Calculated properties

With transition-state theory on rev-vdW-DF2//r2SCAN+rVV10 (no better than guessing on published processes), we obtain for the initial uptake of bis(cyclopentadienyl)cobalt after the inhibitor acetylacetone (enol) (100 Pa; a layer with a one-molecule gap in each cell wherever it stays) on Cu(111) (bare) versus SiOCH, represented by methylated amorphous SiO$_{2}$ with 2.8 Si–CH$_{3}$ and 1.4 OH per nm² (at 10 Pa precursor) (remark: this method missed its lab check on sticking probabilities; first steps on ideal surfaces, not a film's selectivity; one patch of a glass that a learned potential made; the slab may have a lower form; this approach missed its lab check on selectivity; uptake on Cu(111) is rough) a log10[uptake rate on Cu(111) / uptake rate on SiOCH] at 150 °C of 10.5, a log10[uptake rate on Cu(111) / uptake rate on SiOCH] at 250 °C of 7.4 and a log10[uptake rate on Cu(111) / uptake rate on SiOCH] at 350 °C of 5.4.